First-principles data

Q: What does WC give for Bi2HgF8 in #12 (remark: doubtful: it relaxed to a cell whose proportions differ from the given one's by over 8%)?
A: The reciprocal of the direction-averaged inverse hole effective mass is 2.173 mₑ, the shear modulus (VRH average) is 17.73 GPa, the Hill-averaged Young's modulus is 49.85 GPa, the S-wave velocity of the polycrystalline material is 1.490 km/s and the Debye characteristic temperature from elastic data is 205.8 K.

Task: estimate the AK13 result for BeHgSn2As4 in I-4.
Answer: reciprocal of the direction-averaged inverse hole effective mass 0.100 mₑ

Q: What does GGA-PBEsol give for Sc2MgO4 in #64 (remark: doubtful)?
A: The reciprocal of the direction-averaged inverse hole effective mass is 2.114 mₑ.

Q: What does TASK give for ordered Mg0.5Cd0.25Zn0.25Se0.5S0.5 in #5?
A: The reciprocal of the direction-averaged inverse hole effective mass is 0.583 mₑ.

Q: What does rVV10 give for LuYAt6 in #38?
A: The reciprocal of the direction-averaged inverse hole effective mass is 0.741 mₑ, the highest Gamma-point phonon wavenumber of the calculated cell is 155.5 1/cm and the alloy formation enthalpy from the Cmcm parent compounds LuAt3 and YAt3 is 3.735 meV atom⁻¹.

Task: estimate the r²SCAN result for SnSi6C7 in #119 (remark: doubtful).
Answer: reciprocal of the direction-averaged inverse hole effective mass 0.613 mₑ

Q: What does TM give for PbIrZrLi in #216?
A: The reciprocal of the direction-averaged inverse hole effective mass is 0.629 mₑ.

Task: estimate the r²SCAN result for HgCsBrICl in #11.
Answer: reciprocal of the direction-averaged inverse hole effective mass 1.544 mₑ and highest Gamma-point phonon wavenumber of the calculated cell 235.7 1/cm

Task: estimate the GGA-PBEsol result for ordered Mg0.4Zn0.2Cd0.4S in #44.
Answer: reciprocal of the direction-averaged inverse hole effective mass 0.630 mₑ, shear modulus (VRH average) 20.15 GPa, Hill-averaged Young's modulus 54.58 GPa, highest Gamma-point phonon wavenumber of the calculated cell 357.1 1/cm, alloy formation enthalpy from the Imm2 parent compounds Mg2Zn3S5 and Mg2Cd3S5 1.881 meV atom⁻¹ and Poisson's ratio (Hill) 0.354

Q: What does HSE12s give for Tl2LaAcSe4 in #10?
A: The reciprocal of the direction-averaged inverse hole effective mass is 0.306 mₑ, the shear modulus (VRH average) is 19.69 GPa, the Hill-averaged Young's modulus is 49.98 GPa, the Poisson's ratio (Hill) is 0.269, the polycrystalline P-wave velocity is 3.038 km/s and the S-wave velocity of the polycrystalline material is 1.708 km/s.

Task: estimate the GGA-PBEsol result for ordered Mg0.5Zn0.25Cd0.25O in #82.
Answer: reciprocal of the direction-averaged inverse hole effective mass 0.968 mₑ, shear modulus (VRH average) 35.11 GPa, Hill-averaged Young's modulus 96.03 GPa, highest Gamma-point phonon wavenumber of the calculated cell 542.2 1/cm, alloy formation enthalpy from the I-42d parent compounds MgCdO2 and MgZnO2 9.417 meV atom⁻¹ and Poisson's ratio (Hill) 0.368

Q: What does r²SCAN give for ZrSiC2 in #160?
A: The reciprocal of the direction-averaged inverse hole effective mass is 0.820 mₑ.

Q: What does r²SCAN give for HfMgK2Te4 in #121?
A: The reciprocal of the direction-averaged inverse hole effective mass is 0.851 mₑ.

Task: estimate the r²SCAN result for WCa2O5 in #5 (remark: doubtful).
Answer: reciprocal of the direction-averaged inverse hole effective mass 2.430 mₑ

Q: What does LDA give for ordered Sc0.5In0.5N in #12 (remark: doubtful)?
A: The reciprocal of the direction-averaged inverse hole effective mass is 0.670 mₑ.

Task: estimate the GGA-PBEsol result for ordered In0.125Al0.875As0.625Sb0.375 in #160.
Answer: reciprocal of the direction-averaged inverse hole effective mass 0.186 mₑ

Task: estimate the GGA-PBEsol result for Pt2Si2S5O in Cm.
Answer: reciprocal of the direction-averaged inverse hole effective mass 1.109 mₑ

Q: What does r2SCAN+SOC give for CaMgTe2 in #123?
A: The reciprocal of the direction-averaged inverse hole effective mass is 0.264 mₑ.

Task: estimate the LDA result for Sn2STeSe2 in Cm (remark: doubtful).
Answer: reciprocal of the direction-averaged inverse hole effective mass 0.519 mₑ

Q: What does LDA give for ordered GaSb0.2As0.8 in #82?
A: The reciprocal of the direction-averaged inverse hole effective mass is 0.052 mₑ, the shear modulus (VRH average) is 43.10 GPa, the Hill-averaged Young's modulus is 107.1 GPa, the C11 is 118.5 GPa and the C12 is 40.23 GPa.

Q: What does AK13 give for ordered ZnAl0.5Ga0.5PO in #7?
A: The reciprocal of the direction-averaged inverse hole effective mass is 1.172 mₑ.

Task: estimate the LDA result for Zn5MgS3Se3 in #156.
Answer: reciprocal of the direction-averaged inverse hole effective mass 0.321 mₑ

Task: estimate the mTASK result for Ca4AsTe2Cl in #139.
Answer: reciprocal of the direction-averaged inverse hole effective mass 0.930 mₑ

Q: What does r²SCAN give for Mg3BiI3 in Pm?
A: The reciprocal of the direction-averaged inverse hole effective mass is 0.360 mₑ, the shear modulus (VRH average) is 6.09 GPa, the Hill-averaged Young's modulus is 15.79 GPa, the Poisson's ratio (Hill) is 0.296 and the polycrystalline P-wave velocity is 2.334 km/s.

Task: estimate the r²SCAN result for Mg2Cd3HgSe6 in P3m1.
Answer: reciprocal of the direction-averaged inverse hole effective mass 0.289 mₑ

Task: estimate the LDA result for ordered Al0.5In0.25Ga0.25Te0.5Se0.25S0.25 in #8.
Answer: reciprocal of the direction-averaged inverse hole effective mass 0.370 mₑ and alloy formation enthalpy from the Cm parent compounds In3GaTe2SeS and Al3GaTe2SeS -9.261 meV atom⁻¹

Task: estimate the optB88-vdW result for Sn3Ti2S10 in #164.
Answer: reciprocal of the direction-averaged inverse hole effective mass 1.129 mₑ

Q: What does LDA give for PbSrNa2Cl6 in #146 (remark: doubtful)?
A: The reciprocal of the direction-averaged inverse hole effective mass is 2.956 mₑ.

Task: estimate the OFR2 result for GeSn2S3Se3 in #146 (remark: doubtful).
Answer: reciprocal of the direction-averaged inverse hole effective mass 0.598 mₑ

Q: What does GGA-PBEsol give for chalcopyrite ZnGeN2?
A: The reciprocal of the direction-averaged inverse hole effective mass is 0.406 mₑ, the shear modulus (VRH average) is 97.70 GPa, the Hill-averaged Young's modulus is 248.8 GPa, the C11 is 260.5 GPa and the C12 is 138.7 GPa.

Task: estimate the mTASK result for CaGeAs2O8 in C2/m (remark: doubtful).
Answer: reciprocal of the direction-averaged inverse hole effective mass 1.948 mₑ

Task: estimate the LDA result for InB4N5 in #44.
Answer: reciprocal of the direction-averaged inverse hole effective mass 0.994 mₑ